First-principles data

Compound; System; Theory; Work function φ [eV]
TiMoGe4; (110) film, about 8 Å thick (on the ordered crystal's own axes), with Al for the outermost Ge; r2SCAN meta-GGA; 4.21
Co3Pt4Ni2; (100) film, about 8 Å thick (on the ordered crystal's own axes), with Al for the outermost Pt; DFT (PBEsol); 4.32